Task: estimate the DFT (r2SCAN) result for In diffusion along the Σ5 (210)[001] symmetric tilt grain boundary in fcc Cu (remark: this method missed its lab check; may depend on the cell's width).
Answer: migration energy of the In–vacancy pair on Cu sites along [001] 1.38 eV and migration energy of the In–vacancy pair on Cu sites along [12̄0] 1.38 eV